We ran SevenNet-l3i5 (machine-learned potential) on Si substituting for Al (next to 6 Al, 4 Cu and 4 Rh) in RhCu2Al3 (P4/mmm) (1 in 12) and found that its substitution energy is 0.81 eV. We ran r²SCAN on Zr substituting for Nb in Ti3Nb2Ru5 (P-1) (1 in 6) and found that its substitution energy is -0.76 eV. When As on the Sn site in Zr$_6$IrSn$_2$ (P$\bar{6}$2m) (substitution level 1/6) is calculated with HSE06, the substitution energy is -1.31 eV. When vanadium on the Ti site (site 1 of 3) in HfTi$_3$C$_2$N$_2$ (P4mm) (substitution level 1/12) is calculated with PBEsol, the substitution energy is 1.72 eV. When Ga on the Al site (site 3 of 3) in SrAl$_{12}$ (C2/m) (substitution level 1/24) is calculated with r²SCAN, the substitution energy is -0.04 eV. When Al on the Pt site (next to 8 Cu and 4 Pt) in Pt$_5$PdCu$_6$ (P2/m) (substitution level 1/10) is calculated with PET-OMat-S (machine-learned potential), the substitution energy is -1.85 eV. We ran GAM on Zr on the Ca site (10-fold site) in Ca$_3$SiO (Imma) (substitution level 1/18) (remark: doubtful: it includes the strain energy of another functional's geometry) and found that its substitution energy is 1.40 eV. We ran r2SCAN+D3(BJ)-ATM+SOC on Si substituting for Al in HfRhPtAl (I-4m2) (1 in 8) and found that its substitution energy is 1.01 eV. When Ta substituting for Hf (site 2 of 2) in Hf4GaSnN2 (P-6m2) (1 in 16) is calculated with SevenNet-l3i5 (machine-learned potential), the substitution energy is 1.08 eV. When Tl on the Hg site in Hg$_3$AsS$_4$Br (P6$_3$mc) (substitution level 1/12) is calculated with MACE-MPA-0 (machine-learned potential), the substitution energy is 0.08 eV. We ran r2SCAN+D3(BJ)-ATM on Sc substituting for Ba (10-fold site) in Ba3SiO5 (I4/mcm) (1 in 12) (remark: doubtful: it includes the strain energy of another functional's geometry) and found that its substitution energy is 1.85 eV. We ran HSE06 on Cu on the Ag site in YPtAg$_2$ (I4/mmm) (substitution level 1/18) and found that its substitution energy is 0.18 eV.